First-principles data

Formula  Space group  Functional  Result
LaH(CN2)  P2_1/m  r²SCAN  ρ_calc 4.56 g cm⁻³; decomposition energy ΔE_d (compound minus competing phases) -9 meV per atom; cohesive energy of the solid 5.58 eV atom⁻¹
Na4CrSe2Br3  R-3m  r²SCAN  ρ_calc 3.84 g cm⁻³; decomposition energy ΔE_d (compound minus competing phases) 32 meV per atom; cohesive energy of the solid 3.18 eV atom⁻¹
FeBe2P2  P-3m1  GGA-PBE  ρ_calc 4.01 g cm⁻³; decomposition energy ΔE_d (compound minus competing phases) 269 meV per atom; cohesive energy of the solid 4.00 eV atom⁻¹; density of states at the Fermi energy 0.16 per eV per atom
CdSbO2F  P4/nmm  r²SCAN  ρ_calc 6.40 g cm⁻³; decomposition energy ΔE_d (compound minus competing phases) 26 meV per atom; cohesive energy of the solid 3.73 eV atom⁻¹
Ga2HfF6  R-3  r2SCAN+rVV10  ρ_calc 4.82 g cm⁻³; decomposition energy ΔE_d (compound minus competing phases) 170 meV per atom; cohesive energy of the solid 4.99 eV atom⁻¹
BeThF6  Fm-3m  r²SCAN  ρ_calc 4.66 g cm⁻³; decomposition energy ΔE_d (compound minus competing phases) 217 meV per atom; cohesive energy of the solid 5.75 eV atom⁻¹
Cs2CdBr4  P2_1/m  GGA-PBE  ρ_calc 3.65 g cm⁻³; decomposition energy ΔE_d (compound minus competing phases) -11 meV per atom; cohesive energy of the solid 2.56 eV atom⁻¹
WFe2  P6_3/mmc  GGA-PBE  ρ_calc 13.36 g cm⁻³; decomposition energy ΔE_d (compound minus competing phases) -13 meV per atom; cohesive energy of the solid 6.11 eV atom⁻¹; density of states at the Fermi energy 0.91 per eV per atom